Calculated properties

ZnCN2 in I-4m2 | B3LYP | computed direct gap E_g^dir 5.23 eV | crystallographic density D_x 3.21 g cm⁻³
BiRbTe4Y4 in R3m, rhombohedral | r²SCAN+rVV10 | volume per atom 32 A^3/atom
ClF7H16N8Zn8 in P1, triclinic | r²SCAN | high-frequency dielectric constant 2.36 | frequency of the lowest-lying optic mode at the zone centre 38 cm⁻¹ | highest phonon frequency at Γ with the non-analytical term correction 3537 cm⁻¹ | mean polar phonon frequency 151 cm⁻¹
O4SnZr in Pmn21, orthorhombic | HSE | computed direct gap E_g^dir 4.02 eV | computed band gap including spin-orbit coupling 4.02 eV
Cs4PbSnZn2 in Pmmn, orthorhombic, temperature: 300 | r²SCAN | c-axis phonon thermal conductivity κ_ph at room temperature (Boltzmann transport equation, r²SCAN meta-GGA) 0.34 W m⁻¹ K⁻¹
B6CoLiMg in Pmma, orthorhombic | GGA-PBEsol | Allen–Dynes logarithmic average frequency 42.7 meV | intrinsic London penetration depth 82 nm | intrinsic coherence length ξ_0 97 nm | superconducting gap anisotropy on the Fermi surface 46 % | λ × mean-squared phonon energy 1638 meV²
rock-salt AgCl in Fm-3m | HSE | HSE06 hole complexity factor 10.7 | minimum effective mass of holes over all directions at the HSE06 level 0.82 m0 | HSE06 hole effective mass along the heaviest direction 0.82 m0 | smallest HSE06 direct gap between the top two valence bands near the band edge 0.03 eV | assured p-type complexity factor at the HSE06 level 10.7 | assured valence-band density of states effective mass at the HSE06 level 3.99 m0
Au12Re3Ta8W in P4mm, tetragonal | Meep, on r²SCAN | extinction ratio of the wire grid at 365 nm 29.6 dB | pass-axis transmittance of the wire grid at 365 nm 65 %